formula & space group & system & method & remark & result \\
\hline
amorphous In-Ga-Zn oxide (In:Ga:Zn = 3:1:2) & - & O atom (bonded to 3 In and 1 Ga; 3.26 Å from the defect) at interstitial H (charge -1; as a hydroxyl; nearest metals In at 2.6 Å, In at 2.7 Å, In at 3.0 Å, In at 3.0 Å and In at 3.1 Å) & DFT-r2SCAN & such values missed their lab check; a learned potential made the glass; the structure isn't a minimum in HSE06; it may ionize in a larger cell; metals trap two of the electrons, and in HSE06 such forms are almost never as stable as charge +1; includes a lasting rearrangement of the glass & ¹⁷O quadrupolar coupling constant C_Q 3.35 MHz; η_Q 0.36 \\
amorphous form of In2O3 & - & O atom (neighbours In at 2.11 Å (which has 5 O), In at 2.22 Å (6 O), In at 2.23 Å (6 O), In at 2.26 Å (6 O)), defect-free quenched configuration #1 & DFT-r2SCAN & not checked against measurements; a learned potential made the glass & O 1s XPS binding energy shift (initial-state approximation) referenced to the mean of all O sites in the defect-free film -0.01 eV \\
reaction Al(CH3)(Cp)* → Al(Cp)* + CH3* on Al/Rh-terminated RhAl(110) & - & - & rev-vdW-DF2 & this method puts whole depositions too far uphill & reaction energy relative to isolated adsorbed species, without coadsorbate interactions 0.25 eV \\
Si–H bond scission by HF(aq) in the Si(GeH3)(SiH3)2–H cluster model of SiGe & - & extra explicit waters: 3, etchant: 1 M, mechanism: associative & ωB97M-V/SMD//B3LYP-D4 & this method missed its lab check & Δ‡G at 25 °C (greatest increase from the reactants or any preceding local minimum) 90.0 kJ/mol; log10 of the pseudo-first-order Eyring rate constant per bond in s⁻¹ at 25 °C and 1 mol/L etchant -3.0; per-bond log_10(k_TST/L mol⁻¹ s⁻¹) at 25 °C in the dilute limit -3.0 \\
isolated neutral N–Na atom pair & - & lowest potential curve found, separated-atom asymptote set to zero & scalar-relativistic ωB97M-V & not checked against measurements & interaction energy at a separation of 0.3 Å 845.1 eV; interaction energy at a separation of 0.35 Å 591.8 eV; interaction energy at a separation of 0.4 Å 420.5 eV; interaction energy at a separation of 0.45 Å 303.3 eV; interaction energy at a separation of 0.5 Å 221.7 eV; interaction energy at a separation of 0.6 Å 123.6 eV \\
Ir(111), with a quarter layer of O in fcc hollows (2×2) & - & Si atom (bonded to N and 3 C) of intact adsorbed SiMe3(NMe2), coverage 0.98 per nm² & r2SCAN on r2SCAN+rVV10 geometries & at best metastable, as a reacted form is lower; the hole is probably overscreened in this small cell & final-state Bader charge of Si, including the core-hole charge 2.16 e; extra electrons in the adsorbate's Bader volumes with the core hole relative to the ground state (overestimate of charge transfer) 0.42 \\
aqueous equilibrium [Ti(H2O)7]⁴⁺ + Cl⁻ ⇌ [TiCl(H2O)5]³⁺ + 2 H2O & - & - & r2SCAN-D4/SMD//B3LYP-D4 with 12 explicit outer waters & the same calculation in ωB97M-V/SMD missed its lab check; the method's mean absolute error on like measurements is 1.9 log units & log K for binding at 25 °C 7.5 \\
α-quartz SiO2(0001) with 9.7 geminal OH groups per nm² & - & etch step (*O)2Si(OH)2 + COF2(g) → (*O)2SiF(OH) + COF(OH)(g) (COF2 replacing OH), lateral cell area of 1.44 nm² & r2SCAN+rVV10 & this method missed its lab check on barriers & activation barrier relative to the adsorbed state 1.06 eV; saddle-point energy relative to the separated reactants 0.71 eV; reverse barrier from the adsorbed products 2.01 eV; max_(i<j) (E_j − E_i) along the reaction path, including desorption 1.06 eV \\
gas-phase dissociation 4-FC6H4NH2⁺ → C6H5FN (SMILES [NH]c1ccc(F)cc1) + H⁺ & - & parent molecule: 4-fluoroaniline & ωB97M-V//ωB97X-D3(BJ) & not checked against measurements & dissociation energy (T = 0 K) 9.71 eV \\
baddeleyite-type hafnia & - & niobium incorporated on the hafnium sublattice adjacent to silicon incorporated on the hafnium sublattice, charge +1, C1 symmetry, local vibrational mode: the highest of 2, mainly a stretch of O-Si & DFT-r2SCAN & its lab check passed, but had no case like this & ν_harm 947 cm^-1; harmonic frequency with the defect's ²⁸Si replaced by ³⁰Si 942 cm^-1; harmonic LVM frequency with one ¹⁶O located 1.64 Å from the defect Si replaced by ¹⁸O 909 cm^-1 \\
(NH2 + H)/Si(100)-(2×1) (one pair per dimer, all NH2 on one side of the row) & - & In atom (bonded to 3 C, and to N of the surface) of intact adsorbed InMe3, adsorbed at a surface density of 0.85 × 10¹⁴ per cm² & r2SCAN ΔSCF on r2SCAN+rVV10 geometries & its lab check passed, but had no case like this; its calibration, in a metal, may not carry over & In 3d5/2 XPS binding energy referred to the vacuum level of the surface before adsorption and calibrated to a single measured peak 447.82 eV \\
amorphous InGaZnO4 (cooled at 270 K/ps) & - & Ga atom (bonded to 6 O at 1.89 to 2.16 Å), defect-free, quenched sample 8 & DFT-r2SCAN & such values missed their lab check; a learned potential made the glass & C_Q(⁷¹Ga) -7.2 MHz; η_Q 0.27 \\
rearranged form of bare C54-TiSi2(001), after adsorbing 3.8 Cl per nm² & - & lateral cell area of 1.57 nm² & r2SCAN+rVV10 & a rebuilt layer, which a real surface needn't reach; from a provisional projection & pre-modification mean ICOHP of intact back-bonds to Si and Ti at surface Ti sites that receive 1 added Cl -1.87 eV; ⟨ICOHP⟩ after modification (intact back bonds to Si and Ti, surface Ti with 1 added Cl) -1.48 eV \\
O vacancy with 2 added H atoms near the amorphous Al2O3/amorphous InGa3Zn2O8 interface & - & 0.4 angstroms inside the Al2O3 (amorphous) from interface 2 & HISS & one site in one model; the passivant doesn't stay bonded at the defect; includes a wider rearrangement of the stack; an unsure charge correction; the same calculation in HSE06 missed its lab check & trap energy E_T − E_V for the +4/+2 transition, with respect to the a-InGa3Zn2O8 valence band 3.40 eV \\
4H-SiC & P63mc & Ag on Si's site, in its lowest form at each charge & DD-r2SCAN & the spin is unsure; not checked against measurements & relaxation volume in charge state -1 with the Fermi level at the valence band maximum 9.3 Å^3; defect relaxation volume in charge state -1 at E_F = E_CBM 8.9 Å^3; ∂E^f/∂ε_biax, (001) plane, tensile ε > 0, q = -1, E_F = VBM -143 meV/%; strain derivative of the defect formation energy under uniaxial tension along [100], charge state -1, Fermi level at the VBM -57 meV/% \\
Mo surface vacancy on bcc Mo(111) & - & ideal bulk termination & DFT-PBEsol & the same calculation in r2SCAN missed its lab check on pure metals' adatoms; this ideal face wouldn't be stable in equilibrium & migration energy 1.54 eV; activation energy of diffusion, formation plus migration 2.19 eV \\
Cr GB diffusion in fcc Au (along the Σ7 (321)[-111] symmetric tilt GB) & - & - & DFT-r2SCAN & this method missed its lab check; may depend on the cell's width & diffusion activation energy along [1-45], including any defect formation 0.93 eV; minimum activation energy over directions, referenced to bulk diffusion -0.40 eV; difference between grain-boundary and bulk activation energies plus segregation energy (lowest-barrier direction) -0.40 eV \\
CuAl & C2/m, #12 & copper-on-aluminum antisite defect, multiplicity 2, point group 2/m at the site, lattice parameter β of 125 degrees & DFT-r2SCAN & - & relaxation volume in a 100-site supercell -3.2 Å^3; Bader charge of the Cu antisite atom -0.34 e \\
isolated neutral Sc–Rh atom pair & - & lowest potential curve found, separated-atom asymptote set to zero & scalar-relativistic r2SCAN & not checked against measurements & interaction energy at a separation of 1.2 Å 34.52 eV; interaction energy at a separation of 1.3 Å 18.18 eV; interaction energy at a separation of 1.4 Å 8.038 eV; interaction energy at a separation of 1.5 Å 1.888 eV; interaction energy at a separation of 1.6 Å -1.704 eV; interaction energy at a separation of 1.8 Å -4.681 eV \\
one antimony atom on an unsupported 1H-MoTe2 monolayer with a pair of tellurium vacancies stacked directly above one another in the two faces & - & at the first-order saddle point of the penetration path & r2SCAN+rVV10 & - & normal distance to the central plane of the 2D layer 1.33 Å; q_Bader(Sb) -0.27 e; Sb magnetic moment (Hirshfeld) 0.12 Bohr magnetons; total spin magnetic moment 1 Bohr magnetons; distance of closest approach between Sb and Mo atoms 2.62 Å; E_def of the sheet 2.35 eV \\
molybdenum mononitride & Pnma, #62 & W dissolved, chemical potentials bounded by the elemental phases or spontaneous vacancy formation, competing compounds not considered & PBEsol on r2SCAN geometries & the same calculation in r2SCAN missed its lab check; the perfect host can distort, which makes this less sure; this route is in doubt & activation energy for Mo-vacancy-mediated diffusion at equilibrium under Mo-rich conditions, referenced to the most stable site 4.05 eV; activation energy for Mo-vacancy-mediated diffusion at equilibrium under N-rich conditions, referenced to the most stable site 2.98 eV \\
CH3CH/Ru(10-15) & - & - & rev-vdW-DF2 & - & Bader net charge Q_ads -0.32 e; ΔΦ_ads at an area of 1.35 nm² per adsorbate -0.18 eV; wavenumber of the stiffest harmonic adsorbate mode 2980 cm^-1 \\
an isolated pair of neutral Te and I atoms & - & lowest electronic state found, spin-unrestricted & scalar-relativistic PBE0 & unlike r2SCAN's & excess of α over β electrons at an interatomic distance of 0.35 Å 1; excess of α over β electrons at an interatomic distance of 0.9 Å 3 \\
β-silicon nitride & P6_3/m, #176 & sulfur incorporated on the nitrogen sublattice, N site with 3 Si ligands, mean bond length 1.74 Å, net spin moment 1 μB when the charge is -2 and 0 μB when it is -3, metastable geometry at charge -2 & DFT-HSE06 & it has rearranged away from the named sites; one charge is never the lowest (negative U); such values missed their lab check & reorganisation energy λ for q = -2, starting at the q = -3 equilibrium geometry 1.15 eV; Huang-Rhys parameter for charge state -2, from the relaxed geometry of charge state -3 34; effective phonon frequency ħΩ for charge state -2 in the -2/-3 configuration coordinate diagram 29 meV; reorganisation energy λ for q = -3, starting at the q = -2 equilibrium geometry 1.37 eV; Huang-Rhys parameter for charge state -3, from the relaxed geometry of charge state -2 43; effective phonon frequency ħΩ for charge state -3 in the -2/-3 configuration coordinate diagram 28 meV \\
isolated neutral F–Sb atom pair & - & lowest electronic state found, unrestricted calculation & scalar-relativistic r2SCAN & - & expectation value of S² at a separation of 1.8 Å 2.01 \\
Li2RhGa & F-43m, #216 & - & r2SCAN + spin-orbit coupling & not checked against measurements & electron-phonon mass enhancement parameter λ 0.316; transport e-ph coupling strength λ_tr 0.336; ω_log 16.7 meV \\
first transition structure for scission of the Si-O bond of Si(OH)3-OSiH3, a molecular model of SiO2, by the F⁻ ion in water & - & 3 further explicit waters, etchant at 1 mol/L, associative path; at this point: Si-F forms & B3LYP-D4/C-PCM & - & length of the Si–O bond to the leaving group 1.676 Å; magnitude of the imaginary vibrational frequency 148 cm^-1; forming Si–F bond distance 2.172 Å; bond angle between the attacking and departing groups 177 degrees \\
the reaction Mo((CH3)3CNH)((CH3)3CN)(NH3)* → Mo((CH3)3CNH2)((CH3)3CN)(NH2)* on Mo/N-terminated β-Mo2N(001) & - & - & harmonic transition-state theory on rev-vdW-DF2 & this method missed its lab check on barriers; the program warned about an electronic state; further bonds break past the saddle & log10 of the forward rate coefficient in s⁻¹ at 200 °C 1.3; log10 of the forward rate coefficient in s⁻¹ at 300 °C 3.3; log10 of the forward rate coefficient in s⁻¹ at 400 °C 4.7; base-10 logarithm of the reverse reaction rate constant in s⁻¹ at 300 °C 4.1 \\
gaseous CClBr & - & name: bromochloromethylene & ωB97M-V//ωB97X-D3(BJ) & - & vertical IP 9.77 eV; adiabatic ionization energy 8.97 eV \\
loss of one F atom from adsorbed SiF3 to the Rh(111) surface, leaving SiF2* and F* & - & - & optB88-vdW//rev-vdW-DF2 & the same calculation in rev-vdW-DF2 missed its lab check & activation energy from the adsorbed reactant 1.39 eV \\
amorphous multicomponent oxide with In, Ga and Zn cations in a mole ratio of 2:1:2 & - & O atom (bonded to 1 In, 1 Ga and 2 Zn at 1.97 to 2.12 Å), defect-free quenched configuration #4 & DFT-r2SCAN & such values missed their lab check; a learned potential made the glass & ¹⁷O quadrupolar coupling constant C_Q 2.19 MHz; η_Q 0.52 \\
the gas-phase dissociative ionization e⁻ + AlH(OMe) → Al(OMe)⁺ + H + 2 e⁻ & - & - & CCSD(T)//ωB97X-D3(BJ) & not checked against measurements & thermochemical threshold at 0 K 10.16 eV \\